hydroxylated wurtzite ZnO(0001), with 5.6 bridging OH per nm², surface Zn atom (bonded to 3 O, and to O of the adsorbate; 1.4 Å below the adsorbate-free surface's top heavy atom) beside the adsorbed product of the step OH* + EtOH → OEt* + H2O, coverage 0.92 per nm² / r²SCAN+rVV10 (remark: the slab has an unscreened polarization field; the product may have lower forms) / smallest bonded Zn–O distance 1.94 angstrom / largest bond length d(Zn–O) 1.95 angstrom / Zn(surface)-O(adsorbate) bond distance 2.09 angstrom